Simulation summary

* bare Cu(111) versus methylated amorphous SiO₂ (a model of SiOCH), with 2.8 Si-CH₃ and 1.4 OH per nm², initial uptake of pentakis(dimethylamido)tantalum after the inhibitor acetic acid (100 Pa; a full layer wherever it stays), precursor pressure at the surface 10 Pa: transition-state theory on rev-vdW-DF2//r²SCAN+rVV10 (no better than guessing on published processes) (remark: this method missed its lab check on sticking probabilities; first steps on ideal surfaces, not a film's selectivity; one patch of a glass that a learned potential made; the limits are for a further step that takes 1 s or no time; the slab may have a lower form; this approach missed its lab check on selectivity; uptake on Cu(111) is rough) lower bound on the base-10 logarithm of the uptake rate on Cu(111) relative to SiOCH at 150 °C -24.9, lower bound on the base-10 logarithm of the uptake rate on Cu(111) relative to SiOCH at 250 °C -20.1, upper bound on log10 of the uptake-rate ratio, Cu(111) to SiOCH, at 150 °C -16.8, upper bound on log10 of the uptake-rate ratio, Cu(111) to SiOCH, at 250 °C -13.6